Task: estimate the HISS result for Ag1 B1 C4 N4 [#215].
Answer: computed smallest direct gap 6.825 eV